Simulation summary

B2GP-PLYP-D3(BJ)//ωB97X-D3(BJ) gives the gas-phase dissociative electron attachment e⁻ + Nb(NtBu)(OH)2 → Nb(OH)2 + NtBu⁻ (remark: not checked against measurements) a minimum energy thermochemically required for the reaction at 0 K of 5.20 eV.